[PBEsol ΔSCF on r²SCAN+rVV10 geometries] clean m-HfO2(-111), Cl atom (bonded to Ta, and to Hf of the surface; one of 2 alike) of intact adsorbed TaCl5, coverage = 0.76/nm2 (remark: not checked against measurements): core-level Cl 2p3/2 binding-energy shift relative to Cl bonded to Ta in gaseous TaCl5, a mean over 5 such atoms = -1.98 eV
[r²SCAN ΔSCF on r²SCAN+rVV10 geometries] clean NiSi(010) surface (indexed in Pnma with b as the shortest axis), Cl atom (bonded to W, and to Si of the surface; one of 2 alike) of intact adsorbed WCl5, coverage = 0.89/nm2 (remark: not checked against measurements; the thin slab distorts; the surface is metastable, as it has a lower form; at best metastable, as a reacted form is lower): Cl 2p3/2 binding energy shift relative to Cl bonded to H in gas-phase HCl (work function of the adsorbate-free surface added) = -3.54 eV, Cl 2p3/2 BE shift, initial-state part (adsorbate-free surface WF added, reference: Cl bonded to H in gas-phase HCl) = 0.54 eV, Cl 2p3/2 BE shift due to final-state effects, referenced to Cl bound to H in HCl vapor (WF of the adsorbate-free surface added to the BE) = -4.08 eV